Computed values

With PBEsol, we obtain for a neutral Ga_{In} center (site 3 of 4) in monoclinic Ga2In4P3As3 in Cm (36-atom supercell, elemental reference states) a formation enthalpy of -0.32 eV. Calculations on a neutral Vac_{Te} center (next to 3 Mo) in hexagonal MoWTe4 in P-6m2 (24-atom supercell, elemental reference states) with rev-vdW-DF2 yield a formation enthalpy of 2.89 eV. With PBEsol, we obtain for a neutral O_{i} center in quartz-type germanium oxide (27-atom cell, Ge-rich growth conditions) a formation enthalpy of 4.20 eV. Calculations on a neutral Si-on-Ti antisite in TiSi in Cmmm (32-atom cell, Ti-rich) with PBEsol yield a formation enthalpy of 2.45 eV. With PBE+D2, we obtain for a neutral C_{Si} center (site 2 of 4) in trigonal TiSiC2 in P3m1 (48-atom supercell, elemental reference states) (remark: doubtful: it includes the strain energy of another functional's geometry) a formation enthalpy of 4.41 eV. Calculations on a neutral Vac_{S} center (site 2 of 4) in monoclinic Cu3AgAs4S4 in Pm (24-atom supercell, elemental reference states) with BLYP (remark: doubtful: it includes the strain energy of another functional's geometry) yield a formation enthalpy of 1.50 eV. With MACE-MPA-0 (machine-learned potential), we obtain for a neutral Vac_{Si} center in low cristobalite (silicon(IV) oxide) (24-atom cell, O-rich growth conditions) a formation enthalpy of 7.04 eV. With rev-vdW-DF2, we obtain for a neutral O_{i} center in rhombohedral Sc4AlN5 in R-3m (40-atom supercell, elemental reference states) (remark: doubtful: it includes the strain energy of another functional's geometry) a formation enthalpy of 0.60 eV. With PBE, we obtain for a neutral O interstitial in Ga2O3 in P-1 (30-atom cell, Ga-rich) a formation enthalpy of 5.29 eV. Calculations on a neutral O vacancy (next to 3 Mg and 3 Zn) in MgZnO2 in C2/m (32-atom cell, from the pure elements) with MACE-MPA-0 (machine-learned potential) yield a formation enthalpy of 5.52 eV. With PET-OMAD-S+D3(BJ) (machine-learned potential), we obtain for a neutral Vac_{Ti} center in tetragonal lead titanium oxide in P4mm (30-atom supercell, elemental reference states) a formation enthalpy of 12.03 eV. With PBEsol, we obtain for a neutral Al_{i} center in monoclinic Al4GaAs5 in Cm (30-atom supercell, elemental reference states) (remark: doubtful: it includes the strain energy of another functional's geometry) a formation enthalpy of 3.00 eV. With r²SCAN, we obtain for a neutral Al_{In} center in tetragonal InAlZnSe4 in I-4 (35-atom supercell, elemental reference states) a formation enthalpy of -0.77 eV. Calculations on a neutral W_{Mo} center (site 2 of 3) in trigonal Mo3WS4Te4 in P3m1 (36-atom supercell, elemental reference states) with PET-OMAD-S (machine-learned potential) (remark: doubtful: it includes the strain energy of another functional's geometry) yield a formation enthalpy of 0.20 eV. Calculations on a neutral Vac_{As} center in wurtzite boron monoarsenide in P63mc (36-atom cell, B-rich growth conditions) with LDA (remark: doubtful: it includes the strain energy of another functional's geometry) yield a formation enthalpy of 5.80 eV. With PET-OMat-S (machine-learned potential), we obtain for a neutral Vac_{Ir} center in orthorhombic NiIrSi2 in Pmm2 (32-atom supercell, elemental reference states) a formation enthalpy of 2.11 eV.